1. otherwise hydrogen-covered silicon (110) face, band of the Si-C stretch of CH3 bonded to Si (mixed with the wag of SiH2 bonded to C and Si; one mode per cell) at the reacting site before the step SiH2CH3* → SiH* + CH4(g) (at two bonded surface atoms (Si-SiH2CH3 and Si-H)), 1.3 nm² per periodic cell: PBEsol average length of the bonds undergoing the stretching vibration 1.879 Å
2. hydroxylated α-Al$_{2}$O$_{3}$(0001) (15.3 bridging OH/nm²), band of the O-H stretch of weakly hydrogen-bonded OH bonded to two Al (one mode per cell) at the reacting site after the step O-H* + HfI4 → O-HfI3* + HI, 1.4 nm² per periodic cell: PBEsol (remark: the product may have lower forms) average length of the bonds undergoing the stretching vibration 0.975 Å
3. SiO$_{2}$(101) (α-cristobalite) terminated by 2.4 OH and 2.4 trimethylsilyloxy groups per nm², band of the Si-O stretch of OH bonded to Si (mixed with the motion of the slab's own bonds; 4 modes per cell), 1.6 nm² per periodic cell: r2SCAN+rVV10 (remark: one of several forms of this termination) average length of the bonds undergoing the stretching vibration 1.623 Å, Cartesian IFC between the bonded atoms in the bond direction 27.6 eV/Å², band composition (share of the assigned motion) 60 %
4. Ge(100)-2×1 saturated with one OH and one H per dimer (OH groups aligned on one side of the row), band of the symmetric C-H stretch of CH2 bonded to C and N (2 modes per cell) at the reacting site after the step O-H* + Hf(NEtMe)4 → O-Hf(NEtMe)3* + HNEtMe, 1.3 nm² per periodic cell: PBEsol (remark: the product may have lower forms) average length of the bonds undergoing the stretching vibration 1.115 Å
5. amorphous Si$_{3}$N$_{4}$ with surface NH$_{2}$ (4.3 nm⁻²) and NH (4.3 nm⁻²), band of the Si-N stretch of NH bonded to two Si (mixed with the rock of NH2 bonded to Si; bend of NH bonded to two Si; one mode per cell), 1.2 nm² per periodic cell: r2SCAN+rVV10 (remark: one small patch, and a learned potential made the glass) average length of the bonds undergoing the stretching vibration 1.710 Å, Cartesian IFC between the bonded atoms in the bond direction 21.1 eV/Å²
6. hydroxylated m-HfO$_{2}$(001) with 7.6 bridging OH/nm², band of the O-H stretch of OH bonded to three Hf (one mode per cell) at the reacting site after the step O-H* + HfCl4 → O-HfCl3* + HCl, 1.1 nm² per periodic cell: PBEsol (remark: the product may have lower forms) average length of the bonds undergoing the stretching vibration 0.979 Å